With r2SCAN+D3(BJ)-ATM, we obtain for a (0 0 1) slab of Bi1 Cu1 O3 in P2<sub>1</sub>/c, #14 (slab thickness = 8.4 Å) an E<sub>surf</sub> of 0.50 J/m².
With r²SCAN, we obtain for Mn substituting for Cu in spinel GeCu2O4 in I41/amd (1 in 8) (remark: not the ground state) a calculated width of the largest electronic gap close to E<sub>F</sub> of 0.668 eV and a calculated energy gap between occupied and unoccupied states of 0.000 eV.
With r²SCAN, we obtain for ordered Cs<sub>0.5</sub>Rb<sub>0.5</sub>NaCdO<sub>2</sub> in C2, #5 a volume of 18.6 Å³ per atom.
With r²SCAN, we obtain for ordered Ta<sub>0.5</sub>Nb<sub>0.5</sub>NiSi<sub>2</sub> in P4mm, #99 a net magnetic moment μ of 0.13 μB/atom.
With GGA-PBEsol, we obtain for neutral interstitial Sb (Sb<sub>i</sub>) in Al3 In3 P4 Sb2 in P1, #1 (48-atom supercell) (remark: doubtful) a total spin magnetic moment of the cell of 0.228 μ_B and a largest local magnetic moment (spin contribution) of 0.035 μ_B.
With DFT-LDA, we obtain for Se substituting for P (SeP) (next to 6 Rh and 3 Ti) in P1 Rh1 Ti1 in P31m, #157 (on 1 of 9 sublattice sites) (remark: doubtful: it includes the strain energy of another functional's geometry) a substitution energy E<sub>sub</sub> of 1.48 eV.
Calculations on the (100) surface of HgZn2S2Te in Imm2 (8.0 Å film) with HISS+SOC (remark: doubtful: this k-mesh is coarse for a metal) yield an ionization energy of 6.28 eV.
Calculations on Co7Cu3 in P3m1 with r²SCAN (remark: doubtful: it includes the strain energy of another functional's geometry) yield an E<sub>form</sub> of 0.05 eV atom⁻¹.
With MACE-MPA-0 (machine-learned potential), we obtain for In1 Mn3 Ti5 in Imm2, #44 (remark: doubtful: the cell and its end members may not have kept one structure) an energy of mixing ΔE<sub>mix</sub> (reference states: Ti<sub>8</sub>In and Mn<sub>8</sub>In, both in space group I4/mmm) of -182.6 meV atom⁻¹.
Calculations on Pd3SbO8 in R-3m with HSE yield an average DOS within approximately ±0.4 eV of the Fermi level of 0.272 states/eV per atom.
With HSE, we obtain for the (111) surface of Cs2CeCl6 in Fm-3m (18.3 Å film) a calculated band gap of 3.51 eV.
With HSE, we obtain for a neutral missing Se atom (VSe) (site 3 of 3) in a sheet of ordered In<sub>0.5</sub>Ga<sub>0.5</sub>Se<sub>0.75</sub>Te<sub>0.25</sub> (32-atom supercell) (remark: doubtful) a CBM depth below vacuum of 4.31 eV.